First-principles data

HSE06+D3(BJ) run on C14H16Ag2N6O8 (P-1), at 2 GPa finished: theoretical direct gap E_g,dir = 4.214 eV
r²SCAN run on Sr2RuSe4 (I4/mmm) finished: theoretical density = 5.328 g cm⁻³, nearest-neighbor distance averaged over all atoms = 2.658 Å, lattice parameter a = 4.776 Å, c = 16.18 Å, average Se-site bond length (first coordination sphere) = 2.479 Å